Calculated properties

intermetallic Hf₄Mo [R3̄m] was studied in WC, where its volume per atom equals 20.0 Å3/atom.